First-principles data

Within r2SCAN, CaLi2Rb2Se4Zn (space group C222) is found to have an enthalpy of formation of -1.44 eV/atom.
Within PET-MAD-S 1.6 (machine-learned potential), GeO4Ti (space group Cmmm) (uniaxial strain ε = +1.5% along [001]) is found to have a strain energy Es of 2.671 meV atom⁻¹ and a uniaxial tensile stress (negative in compression) of 5.762 GPa.
Au3InSc4 (space group R-3m) was studied in SOGGA, where its average volume per atom equals 19.4 Å³/atom.
Within PBEsol, HfPt10Ta (space group C2/m) (-3% isotropic strain within the (001) plane) (remark: doubtful) is found to have a strain energy Es of 30.80 meV atom⁻¹.